DFT results

With WC, we obtain for In replacing Zn (InZn) (8-fold site) in CaCu2Zn9 (space group P6/mmm) (1 of 27 replaced) (remark: doubtful: it includes the strain energy of another functional's geometry) a substitution energy E_sub of -0.16 eV.
With hybrid DFT (HSE06), we obtain for a (10-10) slab of Li2NbF6 (space group P-31m) (4.3 Å thick film) a calculated band gap of 0.00 eV.
With SevenNet-0 (machine-learned potential), we obtain for Sc6IrCo5 (space group Cmmm) (remark: without LO-TO splitting) a highest-frequency Γ mode without LO–TO splitting of 261 cm^-1.
With DFT (LDA), we obtain for Ga4Bi3Sb (space group P-43m) an atomic volume of 30.4 A^3/atom.
With DFT (r2SCAN), we obtain for a neutral missing Cr atom (VCr) in TiCrIr6 (space group P4/mmm) (supercell size: 32 atoms, reference: pure elements) a defect formation enthalpy ΔH_f of 3.02 eV.
With DFT (PBEsol), we obtain for ordered Hg0.5Zn0.5Te (space group I-42d) a C44 of 25.51 GPa, a Poisson's ratio ν_H in the Hill approximation of 0.322, a longitudinal sound speed in the polycrystalline material of 3.190 km s⁻¹, a shear sound speed (polycrystalline) of 1.633 km s⁻¹ and a Debye temperature from elastic constants of 173.4 K.
With DFT (r2SCAN), we obtain for the (010) surface of NaMoO3F (space group P21/m) (3.7 Å film) a valence band maximum below the vacuum level of 8.37 eV.
With mTASK, we obtain for Cd replacing Pd (CdPd) (next to 5 Pd and 5 Ti) in Ti3Pd5 (space group P4/mmm) (x_Cd = 20%) an average DOS within approximately ±0.4 eV of the Fermi level of 0.677 states/eV per atom.
With BEEF-vdW, we obtain for the (100) surface of HfCoSi3 (space group Cmmm) (7.6 Å film) an average DOS within approximately ±0.2 eV of the Fermi level of 0.616 states/eV per atom.
With DFT (LDA), we obtain for a two-dimensional (2D) nanosheet of PoBiBr (space group P3m1) (2-layer-thick film) (remark: doubtful) a CBM depth below vacuum of 4.29 eV.
With DFT (PBEsol), we obtain for Sn replacing Al (SnAl) in FeCoAl2 (space group P4/mmm) (1 of 16 replaced) an average DOS within approximately ±0.4 eV of the Fermi level of 0.787 states/eV per atom, a spin polarization around the Fermi energy of -30.19 %, a total spin moment m_s of the cell of 2.99 μ_B and a maximum spin magnetic moment on a single atom of 0.508 μ_B.
With DFT (r2SCAN), we obtain for Pt8CuAg (space group P4/m) an atomic volume of 15.1 A^3/atom.
Calculations on Ti2Ta2NbRu5 (space group P4/mmm) with DFT (r2SCAN) yield a ΔE_f of -0.56 eV per atom.
With DFT (PBEsol), we obtain for BaSr2FeO5 (space group Immm) (remark: doubtful) an atomic volume of 14.1 A^3/atom.
With hybrid DFT (HSE06), we obtain for the (11-20) surface of Co3Ag (space group P-6m2) (6.4 Å film) (remark: doubtful: it includes the strain energy of another functional's geometry) a specific surface energy of 0.97 J/m^2.
Calculations on TiNi2 (space group P63/mmc) with DFT (PBEsol) yield a ΔE_f of -0.38 eV per atom.
Calculations on a (110) slab of Y2PdGa (space group Fm-3m) (12.4 Å thick film) with DFT (LDA) yield a calculated band gap of 0.00 eV.
Calculations on La5InSc2O12 (space group P1) with DFT (PBEsol) (remark: doubtful) yield a harmonic average of the effective mass of holes over crystal directions of 2.717 m₀.
With WC, we obtain for TaNbCo3Al3 (space group P4mm) an average DOS within approximately ±0.4 eV of the Fermi level of 0.899 states/eV per atom, a spin polarization around the Fermi energy of 1.16 % and a maximum spin magnetic moment on a single atom of 0.382 μ_B.
Calculations on a (100) slab of Pd2In (space group Pnma) (11.3 Å thick film) with WC yield an average DOS within approximately ±0.2 eV of the Fermi level of 0.400 states/eV per atom.
With PBEsol+D3(BJ), we obtain for Cl replacing I (ClI) (next to 1 Ge) in K2HgGeI6 (space group R3) (1 of 24 replaced) (remark: doubtful: it includes the strain energy of another functional's geometry) a substitution energy E_sub of -0.53 eV.
Calculations on neutral interstitial Cd (Cd_i) in ordered CdS0.75Se0.25 (space group Pm) (32-site supercell) with DFT (PBEsol) yield a calculated energy of the lowest unoccupied state relative to the highest occupied state of 0.506 eV.
With HLE17, we obtain for a two-dimensional (2D) nanosheet of Ti2MnTe6 (remark: doubtful) a workfunction of 5.89 eV.
With DFT (PBEsol), we obtain for Zr2TaGe6 (space group C222) a ΔE_f of -0.54 eV per atom.